monoclinic CdTlNaS2 (C2/m, no. 12) by PET-OMAD-S (machine-learned potential) → G_VRH 13.00 GPa, Hill-averaged Young's modulus 33.89 GPa, Poisson's ratio (Voigt–Reuss–Hill average) 0.304, longitudinal sound velocity v_l (polycrystalline) 2.933 km/s, polycrystalline transverse sound velocity 1.557 km/s, θ_D from the mean sound velocity 177.1 K
tetragonal In2Mg6N (P4/mmm, no. 123) by HSE06 hybrid DFT → G_VRH 30.75 GPa, Hill-averaged Young's modulus 77.70 GPa, elastic tensor component C11 85.20 GPa, elastic tensor component C12 44.32 GPa, elastic tensor component C13 39.12 GPa, elastic tensor component C33 78.30 GPa
orthorhombic Ni5Fe (Cmmm, no. 65) by MACE-MPA-0 (machine-learned potential) → G_VRH 96.88 GPa, Hill-averaged Young's modulus 251.1 GPa, Poisson's ratio (Voigt–Reuss–Hill average) 0.296, longitudinal sound velocity v_l (polycrystalline) 6.189 km/s, polycrystalline transverse sound velocity 3.333 km/s, θ_D from the mean sound velocity 496.8 K
tetragonal Cu2PtMg (P4/mmm, no. 123) by PET-OMat-S (machine-learned potential) → G_VRH 58.36 GPa, Hill-averaged Young's modulus 152.3 GPa, elastic tensor component C11 178.2 GPa, elastic tensor component C12 108.8 GPa, elastic tensor component C13 103.5 GPa, elastic tensor component C33 185.2 GPa
orthorhombic ordered Hf1.5Ti1.5In (C222, no. 21) by DFT (PBEsol) → G_VRH 61.72 GPa, Hill-averaged Young's modulus 156.8 GPa, ω_max(Γ) of the simulation cell 240.4 cm^-1, mixing energy relative to Ti3In and Hf3In in the I4/mmm structure 23.16 meV atom⁻¹, Poisson's ratio (Voigt–Reuss–Hill average) 0.270, longitudinal sound velocity v_l (polycrystalline) 4.482 km/s
tetragonal Bi2Mg2NaCs (P4mm, no. 99) by PET-OMat-S (machine-learned potential) → G_VRH 7.26 GPa, Hill-averaged Young's modulus 18.13 GPa, elastic tensor component C11 39.47 GPa, elastic tensor component C12 3.20 GPa, elastic tensor component C13 5.25 GPa, elastic tensor component C33 13.49 GPa
rhombohedral PdSrF6 (R-3m, no. 166) by DFT (PBEsol) → G_VRH 19.26 GPa, Hill-averaged Young's modulus 52.13 GPa, elastic tensor component C11 68.12 GPa, elastic tensor component C12 50.36 GPa, elastic tensor component C13 42.46 GPa
Cs2NiPdCoS4 (C2/m) by DFT (PBEsol) → G_VRH 8.57 GPa, Hill-averaged Young's modulus 22.99 GPa, ω_max(Γ) of the simulation cell 375.6 cm^-1, maximum local spin moment 0.901 μB, mixing energy relative to Cs2Pd2CoS4 and Cs2Ni2CoS4 in the Fmmm structure 0.174 meV atom⁻¹, Poisson's ratio (Voigt–Reuss–Hill average) 0.342
trigonal Ti2HfBa3O9 (P-3m1, no. 164) by MACE-MPA-0 (machine-learned potential) → G_VRH 98.89 GPa, Hill-averaged Young's modulus 246.9 GPa, elastic tensor component C11 300.9 GPa, elastic tensor component C12 99.50 GPa, elastic tensor component C13 92.10 GPa, elastic tensor component C33 302.5 GPa
orthorhombic Mo3Co (Immm, no. 71) by EAM (force field) → G_VRH 90.79 GPa, Hill-averaged Young's modulus 233.9 GPa, Poisson's ratio (Voigt–Reuss–Hill average) 0.288, longitudinal sound velocity v_l (polycrystalline) 5.633 km/s, polycrystalline transverse sound velocity 3.072 km/s, θ_D from the mean sound velocity 414.0 K
tetragonal ZrYSb (P4/nmm, no. 129) by SevenNet-0 (machine-learned potential) → G_VRH 24.58 GPa, Hill-averaged Young's modulus 66.92 GPa, elastic tensor component C11 98.69 GPa, elastic tensor component C12 74.48 GPa, elastic tensor component C13 64.63 GPa, elastic tensor component C33 119.3 GPa
triclinic Cd2Zn2Se2TeS (P1, no. 1) by PET-OMat-S+D3(BJ) (machine-learned potential) → G_VRH 19.64 GPa, Hill-averaged Young's modulus 52.57 GPa, Poisson's ratio (Voigt–Reuss–Hill average) 0.338, longitudinal sound velocity v_l (polycrystalline) 3.863 km/s, polycrystalline transverse sound velocity 1.910 km/s, θ_D from the mean sound velocity 215.6 K